compound; symmetry; functional; average volume per atom [A^3/atom]
HfAl; P-6m2, #187; LAK; 20.0